Simulation summary

reaction SiHCl3* → SiHCl2* + Cl* on Si-terminated MnP-type RhSi(011) (axes b < a < c) precovered with 20.2 Rh per nm², in-plane cell area 1.58 nm²
functional: r2SCAN+rVV10//rev-vdW-DF2
remark: the same calculation in rev-vdW-DF2 missed its lab check on clean surfaces' barriers; an adsorbed state may be short-lived; it may split as it lands; the saddle is mainly another motion than the bond's breaking
E_TS − E_IS, with the adsorbed reactant as initial state: 0.13 eV

BN [F-43m, #216], primary B recoil, 117 eV PKA bonded to 4 N, 184-atom supercell, 0 K, recoil along [-1 1 0.2], 43° from the direction to a bonded neighbor, impact parameter 0.3 Å relative to the B atom 2.5 Å ahead, single trajectory
functional: r2SCAN molecular dynamics
potential energy relative to the perfect crystal at 1.98 fs: 10.00 eV
potential energy relative to the perfect crystal at 2.99 fs: 16.22 eV
potential energy relative to the perfect crystal at 4.59 fs: 40.90 eV
potential energy relative to the perfect crystal at 6.85 fs: 29.17 eV
potential energy relative to the perfect crystal at 10.2 fs: 29.20 eV
potential energy relative to the perfect crystal at 15.04 fs: 49.48 eV

β-Ga2O3 [C2/m, #12], aluminum–zinc defect pair (Al_Ga–Zn_Ga), Ga site (6 × O, 1.94–2.07 Å), q = -1
functional: r2SCAN
remark: such values missed their lab check
initial-state ΔBE(O 1s) vs. defect-free crystal (single atom at r = 3.2 Å from defect center): -0.50 eV
initial-state ΔBE(O 1s) vs. defect-free crystal (single atom at r = 3.3 Å from defect center): -0.40 eV
initial-state ΔBE(O 1s) vs. defect-free crystal (single atom at r = 3.4 Å from defect center): -0.79 eV
initial-state ΔBE(O 1s) vs. defect-free crystal (single atom at r = 3.5 Å from defect center): -0.73 eV

adsorbed SiHCl3 on the mixed Co/Si-terminated (100) surface of CoSi with an ethylcyclopentadienyl (EtCp) precoverage of 1.9 per nm², in-plane cell area 1.56 nm²
functional: r2SCAN+rVV10//rev-vdW-DF2
remark: the same calculation in rev-vdW-DF2 missed its lab check on clean surfaces; it may split as it lands; a pose with a barely broken bond is lower; an adsorbed state may be short-lived; the slab's lower magnetic state isn't used; the clean surface's cell may differ in width; it binds differently on the clean surface
ΔE_ads relative to the clean surface (positive = weaker adsorption): 0.61 eV

H3PO4-facilitated rupture of the Si–N linkage Si(NH2)2-NH by H2O in a cyclic Si(NH2)2NH(SiH2NH) cluster model of silicon nitride under aqueous conditions, 3 extra explicit H2O, [etchant] = 1 M, associative pathway
functional: ωB97M-V/SMD//B3LYP-D4
remark: this method missed its lab check; in ωB97M-V/SMD it lies below a neighboring minimum, so is no barrier from that side
Gibbs free energy change from the isolated reactants to the second transition state (hydrogen transfer) at 25 °C: -5.4 kJ mol⁻¹
Gibbs free energy of the fourth transition state (H transfer) relative to the separated reactants at 25 °C: -56.6 kJ mol⁻¹
TS5 Gibbs free energy w.r.t. reactants at infinite separation (H transfer, 25 °C): -79.6 kJ mol⁻¹

amorphous In-Ga oxide (In:Ga = 2:1), O atom (bonded to 3 In and 1 Ga; 2.73 Å from the defect) at an O vacancy with one H 2.8 Å away (charge -1; as H on metal; the missing O was bonded to 2 In and 2 Ga; the metals nearest to the vacant site are In at 1.8 Å, Ga at 1.9 Å, In at 2.2 Å, Ga at 2.5 Å and Ga at 3.6 Å)
functional: LAK on r2SCAN geometries
remark: such values missed their lab check; a learned potential made the glass; metals trap two of the electrons, and in HSE06 such forms are almost never as stable as charge +1; includes a lasting rearrangement of the glass
oxygen-17 quadrupolar coupling C_Q: 3.30 MHz

hydroxylated monoclinic HfO2(-111) surface (2.3 terminal OH/nm², 2.3 bridging OH/nm²), C atom (in C4H11O3Si; bonded to 2 H, O and C; one of 2 alike) of the adsorbed product of the step O-Si(OEt)3* + H2O → O-Si(OH)(OEt)2* + EtOH (earlier: Si(OEt)4 binds at O-H and loses OEt as EtOH), at a coverage of 0.76/nm²
functional: PBEsol ΔSCF on r2SCAN+rVV10 geometries
remark: not checked against measurements; the product may have lower forms
C 1s core-electron binding-energy shift referenced to the C with 2 H, O and C neighbours in gas-phase tetraethoxysilane: -0.83 eV

low-cristobalite SiO2(101) carrying 4.9 single (Q³) SiOH groups per 100 Å², reaction O-H* + SnI4 → O-SnI3* + HI (first ligand exchange), in-plane supercell area of 1.63 nm²
functional: transition-state theory on HSE06-D3(BJ)//r2SCAN+rVV10
remark: r2SCAN+rVV10 missed its lab check on barriers
log10 of the number of barrier crossings per second per free site from the gas at 1 Torr and 100 °C: -4.9
log10 of the number of barrier crossings per second per free site from the gas at 1 Torr and 200 °C: -4.1
log10 of the number of barrier crossings per second per free site from the gas at 1 Torr and 300 °C: -3.6
log10 of the number of barrier crossings per second per free site from the gas at 1 Torr and 400 °C: -3.3
base-10 logarithm of the forward reaction rate constant (s⁻¹) from the adsorbed complex at 100 °C: -4.3
base-10 logarithm of the forward reaction rate constant (s⁻¹) from the adsorbed complex at 200 °C: -1.0

interstitial H in the subsurface of Al-terminated θ-CuAl2(001), areal hydrogen concentration 1.4 nm⁻², lowest-energy configuration with the atom in the first 2.15 Å below the surface
functional: BEEF-vdW on rescaled rev-vdW-DF2 geometries
remark: the same calculation in rev-vdW-DF2 missed its lab check on pure metals
ΔE_abs for ½ H2(g) → H(abs) (exothermic negative): 0.60 eV
relative energy vs. surface H: 0.61 eV

the aqueous cleavage of the Si-N bond of Si(NH2)3-NH2 (a cluster model of silicon nitride) by HF, 2 further explicit waters, etchant at 1 mol/L, associative path
functional: ωB97M-V/C-PCM//B3LYP-D4
remark: this method missed its lab check; the change with temperature is unreliable; ωB97M-V's Si-N barriers are far below those from measured etch rates
lg(k/s⁻¹) per bond from Eyring theory at 80 °C and c(etchant) = 1 mol/L: 9.0

non-crystalline In-Ga oxide of metal composition In:Ga = 1:5, H atom (of a hydroxyl; nearest O at 0.997 and 1.76 Å; its O has Ga at 1.93 Å (which has 4 O), Ga at 2.03 Å (5 O), In at 2.46 Å (6 O)) at interstitial H (charge +1; as a hydroxyl; nearest metals Ga at 2.5 Å, In at 2.6 Å, Ga at 2.6 Å, Ga at 2.7 Å and In at 2.8 Å)
functional: LAK on r2SCAN geometries
remark: such values missed their lab check, which had only other elements; a learned potential made the glass
²H NMR quadrupolar coupling parameter C_Q: 0.198 MHz
asymmetry η_Q of the quadrupole coupling tensor: 0.11

amorphous Ga-Zn oxide (Ga:Zn = 1:5), Zn atom (bonded to 4 O; 3.01 Å from the defect) at an O vacancy holding one H (charge +1; as H on metal; the missing O was bonded to 2 Ga and 1 Zn; nearest metals Ga at 1.9 Å, Ga at 2.0 Å, Zn at 2.6 Å, Zn at 3.0 Å and Zn at 3.4 Å)
functional: LAK on r2SCAN geometries
remark: such values missed their lab check; a learned potential made the glass; the sign means little, as η is near 1
electric quadrupole interaction constant C_Q(⁶⁷Zn): -9.4 MHz

heavily doped β-Ga2O3 (C2/m) in which V occupies 1.67% of the Ga positions (N_V = 6.3×10²⁰ cm⁻³), neutral impurity under periodic boundary conditions, site surrounded by 6 O, cell held at the undoped r2SCAN lattice, without spin-orbit coupling
functional: r2SCAN
remark: not checked against measurements; one dopant per cell can't show mixed charge states
number of mobile carriers per dopant in the bands of the host: 0.00

IrO2 [P4_2/mnm, #136], vacancy-mediated migration of osmium, substituting for Ir, as a complex with a vacant Ir site
functional: r2SCAN
remark: this method missed its lab check
activation energy of diffusion at a fixed vacancy concentration: 4.66 eV

rutile MgF2 [P4_2/mnm, #136], iridium on the magnesium site (Ir_Mg)
functional: HSE06
maximum stable charge state, q_max: 2 e

bare monoclinic ZrO2(-111), surface O atom (bonded to H and 2 Zr; donating an H bond to S; 0.1 Å above the adsorbate-free surface's top heavy atom) beside reacted BuSH (split into C4H9S (on Zr) and H (on O)), coverage 0.75 per nm²
functional: r2SCAN on r2SCAN+rVV10 geometries
remark: other products may be lower
Bader effective charge of oxygen in the ground state: -1.33 e
net Bader charge of the core-ionized oxygen atom, core-hole charge included: -0.83 e

1st intermediate of aq. Al-As cleavage by H3PO4 (Al(OH)2(H2O)-AsH2, cluster model for AlAs), 3 further explicit waters, etchant at 1 mol/L, a path on which the metal first binds the new group; at this point: with the bond whole and a new group other than water on the metal
functional: ωB97M-V/SMD//B3LYP-D4
Wiberg bond order between the central Al and the leaving As: 0.77
central Al atomic charge (IAO): 1.25 e
partial charge on the leaving arsenic from intrinsic atomic orbital analysis: -0.33 e

the reaction CCN* → CN* + C* on Pt(111)
functional: harmonic transition-state theory on optB88-vdW//rev-vdW-DF2
remark: the same calculation in rev-vdW-DF2 missed its lab check on barriers
log10 of the forward rate coefficient in s⁻¹ at 200 °C: -2.5
log10 of the forward rate coefficient in s⁻¹ at 300 °C: 0.2
log10 of the forward rate coefficient in s⁻¹ at 400 °C: 2.1
log₁₀(k_−1/s⁻¹), reverse step, per site with θ = 1 for each reacting adsorbate, T = 300 °C: 4.2

4H-SiC, boron–magnesium defect pair (B_C–Mg_Si), 4H polytype, charge -2, spin 1/2, on the quasi-cubic site of C and the quasi-cubic site of Si, about C3v symmetry, nucleus: B with 3 Si at 1.89 to 1.90 Å and 1 Mg at 2.21 Å, part of the defect and with the most spin
functional: r2SCAN on HSE06 geometries
remark: in a test radical the isotropic part was over 25% off the all-electron value
isotropic ¹¹B hyperfine coupling constant: 65.1 MHz
dipolar hyperfine coupling T of ¹¹B (A∥ = a_iso + 2T): 34.5 MHz

vacant Ga site near the interface of pseudomorphic Al0.25Ga0.75N on GaN(0001), 1.0-Å depth in Al0.25Ga0.75N relative to interface 2, where Al0.25Ga0.75N meets the (000-1) N-face of GaN, 4 bonds to N
functional: HSE06
remark: one site in one model; this method missed its lab check
0/-1 trap level above the GaN valence band edge: 1.36 eV
depth of the (0/-1) level below the GaN conduction band minimum: 1.86 eV
0/-1 trap level above the Al0.25Ga0.75N valence band edge: 1.57 eV
depth of the (0/-1) level below the Al0.25Ga0.75N conduction band minimum: 2.14 eV
-1/-2 trap level above the GaN valence band edge: 1.75 eV
depth of the (-1/-2) level below the GaN conduction band minimum: 1.46 eV

non-crystalline In-Ga oxide of metal composition In:Ga = 1:1, In atom (bonded to 6 O; 3.88 Å from the defect) at an O vacancy (charge +2; the missing O was bonded to 1 In and 2 Ga; nearest metals Ga at 2.2 Å, Ga at 2.3 Å, In at 2.5 Å, Ga at 2.8 Å and Ga at 3.6 Å)
functional: HSE06 on r2SCAN geometries
remark: such values missed their lab check, which had only other elements; a learned potential made the glass
indium-115 quadrupolar coupling C_Q: 194 MHz

amorphous mixed oxide of indium, gallium and zinc in the atomic proportions 3:2:1, In atom (bonded to 5 O; 3.73 Å from the defect) at an O vacancy (charge +2; the missing O was bonded to 2 In, 1 Ga and 1 Zn; nearest metals In at 2.4 Å, In at 2.5 Å, Ga at 2.6 Å, Zn at 2.9 Å and Zn at 3.0 Å)
functional: HSE06 on r2SCAN geometries
remark: such values missed their lab check, which had only other elements; a learned potential made the glass
indium-115 quadrupolar coupling C_Q: 222 MHz

one Sr adatom on free-standing monolayer 1H-MoS2 with a pore made by emptying the three S columns around one ring, in its adsorbed configuration
functional: r2SCAN+rVV10
remark: this method missed its lab check
normal distance to the central plane of the 2D layer: 2.85 Å

alpha-Al2O3, ruthenium in an interstitial position (Ru_i), charge +3, spin 1/2, about C1 symmetry, nucleus: Al with 6 O at 1.85 to 1.99 Å, 3.37 Å from the atom with the most spin, the higher in isotropic coupling's size of 2 such
functional: DD-PBE0 on HSE06 geometries
remark: the sign means little, as η is near 1
²⁷Al quadrupolar coupling constant: 1.42 MHz